DFT results

* AlZn (R3̄m), +3% biaxial strain in the (0001) plane, other dimensions held: DFT-PBE (remark: without LO-TO splitting) highest zone-center phonon 247 cm⁻¹